r2SCAN+rVV10 predicts that a shorted capacitor of polar (Pca21) ZrO2 (001) between N-ended MoN(0001) electrodes (8 cation planes thick, NiAs-type MoN strained to fit the film, abrupt single-domain model, polarization counted from cubic fluorite, planes counted from the interface that the polarization points away from) (remark: not checked against measurements; the electrode is strained by up to 7.6%; an electrode reconstructed) has a mean cation Bader charge in cation plane 7 of 2.68 e and a mean cation Bader charge in cation plane 8 of 2.61 e. r2SCAN+rVV10 predicts that a shorted capacitor of polar (Pca21) Hf0.5Zr0.5O2 (001) between Ti-ended TiN(111) electrodes (8 cation planes thick, ordered alloy, at -1% biaxial strain, rock-salt TiN strained to fit the film, abrupt single-domain model, polarization counted from cubic fluorite, planes counted from the interface that the polarization points away from) (remark: not checked against measurements) has a mean cation Bader charge in cation plane 7 of 2.65 e and a mean cation Bader charge in cation plane 8 of 1.84 e. r2SCAN+rVV10 gives a short-circuited metal-insulator-metal stack (metal: Al(111), insulator: wurtzite ZnO(0001)) (8 cation planes thick, fcc Al strained to fit the film, single domain, planes counted from the interface that the polarization points away from) (remark: not checked against measurements; an electrode reconstructed; an interface reacted) a mean cation Bader charge in cation plane 7 of 0.98 e and a mean cation Bader charge in cation plane 8 of -0.23 e. r2SCAN+rVV10 gives a shorted thin-film capacitor of wurtzite-structured Al0.67Sc0.33N(0001) with N-terminated TaN(111) as top and bottom electrodes (abrupt-interface single-domain slab with 8 cation planes, minority cations forming ordered zigzag chains, film lattice imposed in plane on NaCl-structure TaN, polarization directed toward higher plane numbers) (remark: not checked against measurements; the electrode is strained by up to 5.4%; an electrode reconstructed) a mean cation Bader charge in cation plane 7 of 2.23 e and a mean cation Bader charge in cation plane 8 of 2.24 e. r2SCAN+rVV10 gives a shorted thin-film capacitor of wurtzite-structured Al0.67Sc0.33N(0001) with Si-terminated NiSi2(111) as top and bottom electrodes (8 cation planes thick, ordered alloy with zigzag chains of the rarer cation, fluorite-type NiSi2 strained to fit the film, abrupt single-domain model, polarized from bottom to top, with one N moved from the film's outermost layer into the electrode at the bottom interface, one per 83 Å², neutral cell, planes counted from the interface that the polarization points away from) (remark: not checked against measurements; an electrode reconstructed; the defect is spread over several sites) a mean cation Bader charge in cation plane 7 of 2.23 e and a mean cation Bader charge in cation plane 8 of 2.15 e. r2SCAN+rVV10 gives a shorted capacitor of wurtzite Al0.67Sc0.33N (0001) between Nb-ended NbN(111) electrodes (8 cation planes thick, ordered alloy with zigzag chains of the rarer cation, rock-salt NbN strained to fit the film, abrupt single-domain model, planes counted from the interface that the polarization points away from) (remark: not checked against measurements; the electrode is strained by up to 5.0%) a mean cation Bader charge in cation plane 7 of 2.22 e and a mean cation Bader charge in cation plane 8 of 1.67 e. r2SCAN+rVV10 predicts that a short-circuited RhAl(110)/Hf0.5Zr0.5O2(001)/RhAl(110) capacitor with a ferroelectric Pca2_1 film (8 cation planes thick, ordered alloy, CsCl-type RhAl strained to fit the film, abrupt single-domain model, polarization counted from cubic fluorite, polarized from bottom to top, with one O moved from the film's outermost layer into the electrode at the top interface, one per 79 Å², neutral cell, planes counted from the interface that the polarization points away from) (remark: not checked against measurements; an electrode reconstructed; the defect is spread over several sites) has a mean cation Bader charge in cation plane 7 of 2.66 e and a mean cation Bader charge in cation plane 8 of 2.35 e. r2SCAN+rVV10 gives a metal-ferroelectric-metal stack of (001)-oriented Pca2_1 Hf0.5Zr0.5O2 and W(001) electrodes at zero bias (8 cation planes thick, ordered alloy, bcc W strained to fit the film, abrupt single-domain model, polarization counted from cubic fluorite, planes counted from the interface that the polarization points away from) (remark: not checked against measurements; the electrode is strained by up to 5.2%) a mean cation Bader charge in cation plane 7 of 2.66 e and a mean cation Bader charge in cation plane 8 of 2.25 e. r2SCAN+rVV10 predicts that the short-circuited Ag/KNbO3/Ag heterostructure (tetragonal P4mm film, all layers (001)-oriented) (16 cation planes thick, ending in NbO2 below and KO above, fcc Ag strained to fit the film, abrupt single-domain model, polarized toward the top interface, planes counted from the interface that the polarization points away from) (remark: not checked against measurements) has a mean cation Bader charge in cation plane 7 of 2.83 e, a mean cation Bader charge in cation plane 8 of 0.83 e, a mean cation Bader charge in cation plane 9 of 2.83 e, a mean cation Bader charge in cation plane 10 of 0.83 e, a mean cation Bader charge in cation plane 11 of 2.83 e and a mean cation Bader charge in cation plane 12 of 0.83 e. r2SCAN+rVV10 predicts that a shorted MIM capacitor with a wurtzite AlN(0001) layer and SrMoO3(001) electrodes (SrO termination) (8 cation planes thick, cubic perovskite SrMoO3 strained to fit the film, single domain, planes counted from the interface that the polarization points away from) (remark: not checked against measurements; an electrode reconstructed; an interface reacted) has a mean cation Bader charge in cation plane 7 of 2.39 e and a mean cation Bader charge in cation plane 8 of 2.23 e. r2SCAN+rVV10 predicts that a short-circuited metal-insulator-metal stack (metal: Ni(111), insulator: wurtzite Al0.75Sc0.25N(0001)) (8-cation-plane alloy film, zigzag-chain minority-cation order, Ni (fcc) strained to match, abrupt contacts, single-domain state, planes indexed from the contact P points away from) (remark: not checked against measurements) has a mean cation Bader charge in cation plane 7 of 2.26 e and a mean cation Bader charge in cation plane 8 of 2.17 e. r2SCAN+rVV10 predicts that a short-circuited metal-insulator-metal stack (metal: Pt(001), insulator: wurtzite AlN(0001)) (8 cation monolayers numbered in the direction of the polarization, single-domain state, abrupt contacts to face-centred cubic Pt strained onto the film) (remark: not checked against measurements) has a mean cation Bader charge in cation plane 7 of 2.40 e and a mean cation Bader charge in cation plane 8 of 2.34 e. r2SCAN+rVV10 gives a shorted thin-film capacitor of wurtzite-structured AlN(0001) with O-terminated IrO2(100) as top and bottom electrodes (8 cation planes thick, rutile IrO2 strained to fit the film, single domain, planes counted from the interface that the polarization points away from) (remark: not checked against measurements; an electrode reconstructed; an interface reacted) a mean cation Bader charge in cation plane 7 of 2.40 e and a mean cation Bader charge in cation plane 8 of 2.37 e. r2SCAN+rVV10 gives a short-circuited metal-insulator-metal stack (metal: Al(111), insulator: wurtzite Ga0.67Sc0.33N(0001)) (8 cation planes thick, ordered alloy with zigzag chains of the rarer cation, fcc Al strained to fit the film, single domain, planes counted from the interface that the polarization points away from) (remark: not checked against measurements; an electrode reconstructed; an interface reacted) a mean cation Bader charge in cation plane 7 of 1.70 e and a mean cation Bader charge in cation plane 8 of 1.31 e. r2SCAN+rVV10 gives a short-circuited metal-insulator-metal stack (metal: Ta(111), insulator: wurtzite AlN(0001)) (8 cation planes thick, bcc Ta strained to fit the film, abrupt single-domain model, planes counted from the interface that the polarization points away from) (remark: not checked against measurements; an electrode reconstructed) a mean cation Bader charge in cation plane 7 of 2.40 e and a mean cation Bader charge in cation plane 8 of 1.94 e. r2SCAN+rVV10 predicts that a shorted capacitor of tetragonal (P4mm) PbTiO3 (001) between Pt(001) electrodes (17 cation planes thick, ending in TiO2, fcc Pt strained to fit the film, abrupt single-domain model, with Zr in place of all the outermost cations at its top interface, polarized toward the top interface, planes counted from the interface that the polarization points away from) (remark: not checked against measurements) has a mean cation Bader charge in cation plane 7 of 2.28 e, a mean cation Bader charge in cation plane 8 of 1.42 e, a mean cation Bader charge in cation plane 9 of 2.28 e, a mean cation Bader charge in cation plane 10 of 1.42 e, a mean cation Bader charge in cation plane 11 of 2.28 e and a mean cation Bader charge in cation plane 12 of 1.42 e. r2SCAN+rVV10 predicts that a zero-bias MIM junction of FE Hf0.5Zr0.5O2(001) (Pca2_1) with Mo(110) on both sides (8 cation planes thick, ordered alloy, bcc Mo strained to fit the film, abrupt single-domain model, polarization counted from cubic fluorite, with Y in place of all the outermost cations and 1/2 O removed for each outermost cation at its top interface, polarized toward the top interface, planes counted from the interface that the polarization points away from) (remark: not checked against measurements) has a mean cation Bader charge in cation plane 7 of 2.65 e and a mean cation Bader charge in cation plane 8 of 2.01 e. r2SCAN+rVV10 gives a short-circuited SrRuO3/BaTiO3/SrRuO3 (001) capacitor with a tetragonal P4mm film and SrO-terminated electrodes (17 cation planes thick, ending in TiO2, cubic perovskite SrRuO3 strained to fit the film, abrupt single-domain model, with Hf in place of all the outermost cations at its top interface, polarized toward the top interface, planes counted from the interface that the polarization points away from) (remark: not checked against measurements) a mean cation Bader charge in cation plane 7 of 2.30 e, a mean cation Bader charge in cation plane 8 of 1.56 e, a mean cation Bader charge in cation plane 9 of 2.30 e, a mean cation Bader charge in cation plane 10 of 1.56 e, a mean cation Bader charge in cation plane 11 of 2.30 e and a mean cation Bader charge in cation plane 12 of 1.56 e. r2SCAN+rVV10 predicts that a short-circuited metal-insulator-metal stack (metal: Pt(111), insulator: wurtzite ZnO(0001)) (8 cation monolayers numbered in the direction of the polarization, single-domain state, abrupt contacts to face-centred cubic Pt strained onto the film) (remark: not checked against measurements) has a mean cation Bader charge in cation plane 7 of 1.27 e and a mean cation Bader charge in cation plane 8 of 1.14 e. r2SCAN+rVV10 predicts that a shorted thin-film capacitor of wurtzite-structured Al0.75Y0.25N(0001) with N-terminated TaN(111) as top and bottom electrodes (abrupt-interface single-domain slab with 8 cation planes, minority cations forming ordered zigzag chains, film lattice imposed in plane on NaCl-structure TaN, polarization directed toward higher plane numbers) (remark: not checked against measurements; the electrode is strained by up to 7.8%; an electrode reconstructed) has a mean cation Bader charge in cation plane 7 of 2.28 e and a mean cation Bader charge in cation plane 8 of 2.28 e. r2SCAN+rVV10 predicts that a short-circuited IrAl(110)/ZrO2(001)/IrAl(110) capacitor with a ferroelectric Pca2_1 film (8-cation-layer film, IrAl (CsCl structure) strained to the film lattice, abrupt monodomain model, polarization referenced to the cubic fluorite phase and pointing from the first layer to the last) (remark: not checked against measurements) has a mean cation Bader charge in cation plane 7 of 2.68 e and a mean cation Bader charge in cation plane 8 of 2.45 e. r2SCAN+rVV10 gives a short-circuited metal-insulator-metal stack (metal: Pt(111), insulator: wurtzite Al0.67Sc0.33N(0001)) (8 cation planes thick, ordered alloy with zigzag chains of the rarer cation, fcc Pt strained to fit the film, abrupt single-domain model, with 1/3 H added for each outermost cation at its top interface, polarized toward the top interface, planes counted from the interface that the polarization points away from) (remark: not checked against measurements) a mean cation Bader charge in cation plane 7 of 2.23 e and a mean cation Bader charge in cation plane 8 of 2.19 e. r2SCAN+rVV10 predicts that a zero-bias MIM junction of FE Hf0.5Zr0.5O2(001) (Pca2_1) with Ag(111) on both sides (film thickness 8 cation planes, ordered cation arrangement, misfit strain taken up by fcc Ag, sharp interfaces, no domain walls, P measured from cubic fluorite and directed away from the interface at plane 1) (remark: not checked against measurements) has a mean cation Bader charge in cation plane 7 of 2.67 e and a mean cation Bader charge in cation plane 8 of 2.49 e. r2SCAN+rVV10 gives a metal–ferroelectric–metal stack (P4mm BaTiO3 (001) film, CoAl (001) electrodes with Co termination, short-circuited) (17 cation planes with TiO2 outermost, CoAl (structure type CsCl) strained to the film's in-plane cell, sharp-interface monodomain model, planes indexed across the film from the tail to the head of P) (remark: not checked against measurements) a mean cation Bader charge in cation plane 7 of 2.30 e, a mean cation Bader charge in cation plane 8 of 1.56 e, a mean cation Bader charge in cation plane 9 of 2.30 e, a mean cation Bader charge in cation plane 10 of 1.56 e, a mean cation Bader charge in cation plane 11 of 2.30 e and a mean cation Bader charge in cation plane 12 of 1.56 e. r2SCAN+rVV10 gives a short-circuited RhAl(110)/HfO2(001)/RhAl(110) capacitor with a ferroelectric Pca2_1 film (8-cation-layer film, RhAl (CsCl structure) strained to the film lattice, abrupt monodomain model, polarization referenced to the cubic fluorite phase and pointing from the first layer to the last) (remark: not checked against measurements) a mean cation Bader charge in cation plane 7 of 2.65 e and a mean cation Bader charge in cation plane 8 of 2.40 e. r2SCAN+rVV10 predicts that a shorted capacitor of polar (Pca21) HfO2 (001) between Nb-ended NbN(111) electrodes (8 cation planes thick, rock-salt NbN strained to fit the film, abrupt single-domain model, polarization counted from cubic fluorite, planes counted from the interface that the polarization points away from) (remark: not checked against measurements) has a mean cation Bader charge in cation plane 7 of 2.65 e and a mean cation Bader charge in cation plane 8 of 2.13 e. r2SCAN+rVV10 predicts that a shorted capacitor of polar (Pca21) ZrO2 (001) between V(110) electrodes (8 cation planes thick, bcc V strained to fit the film, abrupt single-domain model, polarization counted from cubic fluorite, planes counted from the interface that the polarization points away from) (remark: not checked against measurements) has a mean cation Bader charge in cation plane 7 of 2.65 e and a mean cation Bader charge in cation plane 8 of 2.05 e. r2SCAN+rVV10 predicts that the short-circuited V/PbTiO3/V heterostructure (tetragonal P4mm film, all layers (001)-oriented) (16 cation planes thick, ending in TiO2 below and PbO above, bcc V strained to fit the film, abrupt single-domain model, polarized away from the top interface, planes counted from the interface that the polarization points away from) (remark: not checked against measurements; the electrode is strained by up to 7.9%) has a mean cation Bader charge in cation plane 7 of 1.43 e, a mean cation Bader charge in cation plane 8 of 2.28 e, a mean cation Bader charge in cation plane 9 of 1.43 e, a mean cation Bader charge in cation plane 10 of 2.28 e, a mean cation Bader charge in cation plane 11 of 1.43 e and a mean cation Bader charge in cation plane 12 of 2.28 e. r2SCAN+rVV10 gives a shorted thin-film capacitor of wurtzite-structured Al0.67Sc0.33N(0001) with Ti-terminated TiN(111) as top and bottom electrodes (8 cation planes thick, ordered alloy with zigzag chains of the rarer cation, rock-salt TiN strained to fit the film, abrupt single-domain model, with 1 N added for each outermost cation at its top interface, polarized toward the top interface, planes counted from the interface that the polarization points away from) (remark: not checked against measurements; the electrode is strained by up to 5.6%) a mean cation Bader charge in cation plane 7 of 2.23 e and a mean cation Bader charge in cation plane 8 of 2.24 e. r2SCAN+rVV10 gives the short-circuited V/BaTiO3/V heterostructure (tetragonal P4mm film, all layers (001)-oriented) (17 cation planes thick, ending in TiO2, bcc V strained to fit the film, abrupt single-domain model, planes counted from the interface that the polarization points away from) (remark: not checked against measurements; the electrode is strained by up to 5.9%) a mean cation Bader charge in cation plane 7 of 2.29 e, a mean cation Bader charge in cation plane 8 of 1.56 e, a mean cation Bader charge in cation plane 9 of 2.29 e, a mean cation Bader charge in cation plane 10 of 1.56 e, a mean cation Bader charge in cation plane 11 of 2.29 e and a mean cation Bader charge in cation plane 12 of 1.56 e. r2SCAN+rVV10 gives the short-circuited Au/BaTiO3/Au heterostructure (tetragonal P4mm film, all layers (001)-oriented) (16 cation planes thick, ending in TiO2 below and BaO above, fcc Au strained to fit the film, abrupt single-domain model, polarized toward the top interface, reached by spontaneous reversal from the opposite polarity, planes counted from the interface that the polarization points away from) (remark: not checked against measurements) a mean cation Bader charge in cation plane 7 of 2.30 e, a mean cation Bader charge in cation plane 8 of 1.56 e, a mean cation Bader charge in cation plane 9 of 2.30 e, a mean cation Bader charge in cation plane 10 of 1.56 e, a mean cation Bader charge in cation plane 11 of 2.30 e and a mean cation Bader charge in cation plane 12 of 1.56 e. r2SCAN+rVV10 predicts that an MFM capacitor at V = 0 (film: Pca21 ZrO2 (001), both electrodes: RuO2 (100) with O termination) (8 cation planes thick, rutile RuO2 strained to fit the film, abrupt single-domain model, polarization counted from cubic fluorite, polarity named as it started, planes counted from the interface that the polarization points away from) (remark: not checked against measurements; the film's middle turned into the tetragonal phase; an electrode reconstructed) has a mean cation Bader charge in cation plane 7 of 2.68 e and a mean cation Bader charge in cation plane 8 of 2.65 e.